orthorhombic Np<sub>2</sub>NiRbS<sub>4</sub> (No. 63) by DFT (r2SCAN) => on-site magnetic moment m_Ni -0.64 μB, on-site magnetic moment m_Np 3.49 μB